Calculated properties

According to r2SCAN+rVV10, the 237Np Mössbauer spectrum of AgNpI6 [C2/m] has a Np isomer shift relative to NpAl₂ of 1 mm/s.